| crystal | space group | case | method | remark | result |
|---|---|---|---|---|---|
| wurtzite AlN | P6₃mc | Hᵢ-Ge_Al, charge -1, spin 1/2, about Cs symmetry, nucleus: Al with 4 N at 1.85 to 1.90 Å, 3.18 Å from the atom with the most spin | hybrid DFT (HSE06) | this charge is never the stable one | quadrupole coupling constant C_Q(²⁷Al) -3.93 MHz; electric field gradient asymmetry parameter 0.77; local spin population from Voronoi analysis 0.000 electrons; integrated s spin density inside the atomic PAW sphere -0.001 electrons; p-projected spin magnetization within the atom's PAW sphere -0.001 electrons |
| alpha-Al2O3 | R-3c | Mo on Al's site, charge 0, spin 3/2, about C3 symmetry, nucleus: Al with 6 O at 1.84 to 1.98 Å, 3.53 Å from the atom with the most spin, mean of 3 alike | r²SCAN on HSE06 geometries | - | quadrupole coupling constant C_Q(²⁷Al) 2.14 MHz; local spin population from Voronoi analysis 0.004 electrons |